CCHCHCCHC* → CCHCHC* + CHC* on Ru(0001)
functional: r2SCAN+rVV10//rev-vdW-DF2
remark: not checked against measurements
reaction energy (each species adsorbed separately): -0.11 eV